DFT results

DFT (r2SCAN) predicts that the nearest metal to an H on metal at an O vacancy holding one H (charge +1) in amorphous oxide with a metal composition of In:Ga:Zn = 1:3:2 (remark: such values missed their lab check; a learned potential made the glass) has a size of the quadrupole coupling C_Q of ⁷¹Ga (mean over 14 sites where that is Ga) of 18.1 MHz, a size of the quadrupole coupling C_Q of ⁷¹Ga (lowest of 14 sites where that is Ga) of 7.9 MHz, a size of the quadrupole coupling C_Q of ⁷¹Ga (highest of 14 sites where that is Ga) of 26.6 MHz, a scatter (1σ) of the size of the quadrupole coupling C_Q of ⁷¹Ga (over 14 sites where that is Ga) of 5.2 MHz, a size of the quadrupole coupling C_Q of ⁷¹Ga (mean over the 10 sites where it's bonded to 3 O and 1 H) of 18.0 MHz and a size of the quadrupole coupling C_Q of ⁷¹Ga (mean over the 4 sites where it's bonded to 4 O and 1 H) of 18.3 MHz.
HSE06 on r²SCAN geometries gives the metal atom (of those within 4 Å) whose 1s level changes most at an O vacancy (charge +2) in amorphous InGaZnO4 with a low mass density of 5.24 g cm⁻³ (remark: such values missed their lab check; a learned potential made the glass; some sites include a lasting rearrangement of the glass) a size of the quadrupole coupling C_Q of ⁷¹Ga (mean over 7 sites where that is Ga) of 33.6 MHz, a size of the quadrupole coupling C_Q of ⁷¹Ga (lowest of 7 sites where that is Ga) of 6.9 MHz, a size of the quadrupole coupling C_Q of ⁷¹Ga (highest of 7 sites where that is Ga) of 64.6 MHz and a scatter (1σ) of the size of the quadrupole coupling C_Q of ⁷¹Ga (over 7 sites where that is Ga) of 22.3 MHz.
DFT (r2SCAN) gives a metal with a share of the trapped electrons at interstitial H (charge -1; with two electrons trapped on metals) in amorphous In-Ga-Zn oxide (In:Ga:Zn = 3:1:1) (remark: such values missed their lab check; a learned potential made the glass; most sites may ionize in a larger cell; some sites include a lasting rearrangement of the glass; most sites are probably less stable than at charge +1) a size of the quadrupole coupling C_Q of ⁷¹Ga (mean over 5 sites where that is Ga) of 22.7 MHz, a size of the quadrupole coupling C_Q of ⁷¹Ga (lowest of 5 sites where that is Ga) of 11.9 MHz, a size of the quadrupole coupling C_Q of ⁷¹Ga (highest of 5 sites where that is Ga) of 38.4 MHz and a scatter (1σ) of the size of the quadrupole coupling C_Q of ⁷¹Ga (over 5 sites where that is Ga) of 11.0 MHz.
LAK on r²SCAN geometries predicts that the nearest metal to an H on metal at an O vacancy holding one H (charge -1; with two electrons trapped on metals) in amorphous In-Ga-Zn oxide (In:Ga:Zn = 1:4:1) (remark: such values missed their lab check; a learned potential made the glass; some sites may ionize in a larger cell; some sites include a lasting rearrangement of the glass; most sites are probably less stable than at charge +1) has a size of the quadrupole coupling C_Q of ⁷¹Ga (mean over 6 sites where that is Ga) of 25.9 MHz, a size of the quadrupole coupling C_Q of ⁷¹Ga (lowest of 6 sites where that is Ga) of 13.1 MHz, a size of the quadrupole coupling C_Q of ⁷¹Ga (highest of 6 sites where that is Ga) of 38.9 MHz, a scatter (1σ) of the size of the quadrupole coupling C_Q of ⁷¹Ga (over 6 sites where that is Ga) of 10.2 MHz, a size of the quadrupole coupling C_Q of ⁷¹Ga (mean over the 3 sites where it's bonded to 3 O and 1 H) of 26.7 MHz and a size of the quadrupole coupling C_Q of ⁷¹Ga (mean over the 3 sites where it's bonded to 4 O and 1 H) of 25.1 MHz.
LAK on r²SCAN geometries predicts that a metal with a share of the trapped electrons at an O vacancy (charge 0) in amorphous oxide with a metal composition of In:Ga:Zn = 1:1:4 (remark: such values missed their lab check; a learned potential made the glass; some sites include a lasting rearrangement of the glass) has a size of the quadrupole coupling C_Q of ⁷¹Ga (mean over 8 sites where that is Ga) of 18.8 MHz, a size of the quadrupole coupling C_Q of ⁷¹Ga (lowest of 8 sites where that is Ga) of 9.0 MHz, a size of the quadrupole coupling C_Q of ⁷¹Ga (highest of 8 sites where that is Ga) of 34.8 MHz and a scatter (1σ) of the size of the quadrupole coupling C_Q of ⁷¹Ga (over 8 sites where that is Ga) of 8.5 MHz.
HSE06 on r²SCAN geometries gives the metal atom (of those within 4 Å) whose 1s level changes most at interstitial H (charge +1) in amorphous oxide with a metal composition of In:Ga:Zn = 2:3:1 (remark: such values missed their lab check; a learned potential made the glass) a size of the quadrupole coupling C_Q of ⁷¹Ga (mean over 5 sites where that is Ga) of 18.9 MHz, a size of the quadrupole coupling C_Q of ⁷¹Ga (lowest of 5 sites where that is Ga) of 8.5 MHz, a size of the quadrupole coupling C_Q of ⁷¹Ga (highest of 5 sites where that is Ga) of 26.3 MHz and a scatter (1σ) of the size of the quadrupole coupling C_Q of ⁷¹Ga (over 5 sites where that is Ga) of 7.7 MHz.
LAK on r²SCAN geometries gives the metal atom (of those within 4 Å) whose 1s level changes most at interstitial H (charge +1) in amorphous Ga2O3 (remark: such values missed their lab check; a learned potential made the glass; some sites include a lasting rearrangement of the glass) a size of the quadrupole coupling C_Q of ⁷¹Ga (mean over 16 sites where that is Ga) of 16.8 MHz, a size of the quadrupole coupling C_Q of ⁷¹Ga (lowest of 16 sites where that is Ga) of 7.9 MHz, a size of the quadrupole coupling C_Q of ⁷¹Ga (highest of 16 sites where that is Ga) of 24.3 MHz, a scatter (1σ) of the size of the quadrupole coupling C_Q of ⁷¹Ga (over 16 sites where that is Ga) of 5.7 MHz, a size of the quadrupole coupling C_Q of ⁷¹Ga (mean over the 5 sites where it's bonded to 4 O) of 20.0 MHz and a size of the quadrupole coupling C_Q of ⁷¹Ga (mean over the 10 sites where it's bonded to 5 O) of 15.8 MHz.
DFT (r2SCAN) predicts that a metal with a share of the trapped electrons at an O vacancy (charge 0) in amorphous In-Ga-Zn oxide (In:Ga:Zn = 2:1:2) (remark: such values missed their lab check; a learned potential made the glass; some sites may ionize in a larger cell) has a size of the quadrupole coupling C_Q of ⁷¹Ga (highest of 11 sites where that is Ga) of 34.6 MHz, a scatter (1σ) of the size of the quadrupole coupling C_Q of ⁷¹Ga (over 11 sites where that is Ga) of 6.4 MHz, a size of the quadrupole coupling C_Q of ⁷¹Ga (mean over the 8 sites where it's bonded to 3 O) of 17.5 MHz and a size of the quadrupole coupling C_Q of ⁷¹Ga (mean over the 3 sites where it's bonded to 4 O) of 22.9 MHz.
LAK on r²SCAN geometries predicts that the nearest metal to an H on metal at interstitial H (charge -1) in amorphous oxide with a metal composition of In:Ga:Zn = 3:1:2 (remark: such values missed their lab check; a learned potential made the glass; some sites aren't minima in HSE06; some sites include a lasting rearrangement of the glass; most sites probably have a lower form) has a size of the quadrupole coupling C_Q of ⁷¹Ga (mean over 4 sites where that is Ga) of 18.9 MHz, a size of the quadrupole coupling C_Q of ⁷¹Ga (lowest of 4 sites where that is Ga) of 7.8 MHz, a size of the quadrupole coupling C_Q of ⁷¹Ga (highest of 4 sites where that is Ga) of 27.8 MHz and a scatter (1σ) of the size of the quadrupole coupling C_Q of ⁷¹Ga (over 4 sites where that is Ga) of 8.3 MHz.